{"formula": "amorphous Hf0.5Si0.5O1.22N0.52 on GaN", "xc": "dielectric-dependent PBE0", "remark": "a learned potential made the glass", "computed energy gap of the insulator [eV]": 5.49}